With PBEsol at r²SCAN's lattice, we obtain for a nearest-neighbor $\mathrm{Ga_{In}}$–$\mathrm{O_{i}}$ pair in bixbyite diindium trioxide (charge 0, C1 symmetry, local vibrational mode: the only one, mainly a stretch of O-O) (remark: its lab check passed, but had no case like this) a harmonic frequency of 906 cm-1.
Calculations on the band of the O-H stretch of OH bonded to Si (2 modes per cell) at the reacting site before the step Hf-O-H* + ZrCl4 → Hf-O-ZrCl3* + HCl (earlier: HfCl4 binds at O-H and loses Cl as HCl, then H2O replaces the grafted group's Cl with OH, releasing HCl (three times)) on α-cristobalite SiO2(101) with 4.9 single silanols per nm² (1.6 nm² cell) with rev-vdW-DF2 (remark: such values missed their lab check in r2SCAN+rVV10) yield an intensity-weighted average harmonic wavenumber of 3644 cm-1.
With rev-vdW-DF2, we obtain for the band of the bend of OH bonded to two Hf (the 3rd highest in wavenumber of 5 such; 4 modes per cell) at the reacting site after the step O-H* + HfCl4 → O-HfCl3* + HCl on hydroxylated (001) face of monoclinic-phase HfO$_{2}$ with bridge-bonded OH at an areal density of 7.6 nm⁻² (in-plane cell area of 1.1 nm²) (remark: such values missed their lab check in r2SCAN+rVV10; the product may have lower forms) an intensity-weighted average harmonic wavenumber of 746 cm-1.
Calculations on the band of the rock of SiH3 bonded to Ge (2 modes per cell) at the reacting site after the step SiH3Cl(g) → SiH3* + Cl* (at neighbouring atoms of two dimers in one row (bare Ge and bare Ge)) on otherwise hydrogen-saturated 2×1 silicon (001) surface (in-plane cell area of 2.4 nm²) with DFT-PBEsol (remark: the product may have lower forms) yield an intensity-weighted average harmonic wavenumber of 482 cm-1.